| formula | space group | functional | bulk modulus B [GPa] | experiment |
|---|---|---|---|---|
| SrPb2Al3Ge3H3 | R3 | DFT-PBEsol | 52 | - |
| ordered Nb3Al0.5In0.5 | Pm-3 | SevenNet-0 (machine-learned potential) | 154 | - |
| TiWC | P3m1 | PET-OMAD-S (machine-learned potential) | 229 | - |
| ferroelectric LiTaO3 | R3c | CHGNet 0.3.0 (machine-learned potential) | 106 | bulk modulus = 125.9 GPa (single crystal, 298 K, constant E, Reuss value from measured single-crystal elastic constants) |
| Cd1 Mg1 O3 Zn1 | Cmc21 | DFT-PBE | 108 | - |
| tungstia | Cmcm | PBE+U | 148 | WO3 (P21/c): bulk modulus = 27 GPa |
| rock-salt YN | Fm-3m | DFT (LDA) | 181 | - |
| Mo1 P1 Ti1 | Pmn21 | PET-OMat-S (machine-learned potential) | 196 | - |